* La8PtIn2 (space group C2/m): DFT-r2SCAN density of electronic states at εF 0.87 per eV per atom
* Y4SiTeSe2 (space group P2/m): r²SCAN+rVV10 density of electronic states at εF 0.33 per eV per atom
* FeNi2Rh5 (space group I4/mmm): DFT-r2SCAN density of electronic states at εF 0.95 per eV per atom
* Ba2EuReO6 (space group I4/m): DFT-r2SCAN density of electronic states at εF 0.48 per eV per atom
* RbKAl2Sn2 (space group P4mm): DFT-r2SCAN density of electronic states at εF 0.18 per eV per atom
* Ca8Rh2Ir (space group Cm): DFT-r2SCAN density of electronic states at εF 0.47 per eV per atom
* CsSrMn2Br8 (space group P-3): r²SCAN+U+rVV10 density of electronic states at εF 0.79 per eV per atom
* ScAgGa (space group Imm2): DFT-r2SCAN density of electronic states at εF 0.39 per eV per atom
* ScMgSn2 (space group P4/mmm): DFT-r2SCAN density of electronic states at εF 0.54 per eV per atom
* Y3Ag4In2 (space group C2/m): DFT-r2SCAN density of electronic states at εF 0.55 per eV per atom
* Zr5Ni2Rh (space group I4/mcm): DFT-r2SCAN density of electronic states at εF 1.19 per eV per atom
* Y2Co (space group C2/m): DFT-r2SCAN density of electronic states at εF 0.60 per eV per atom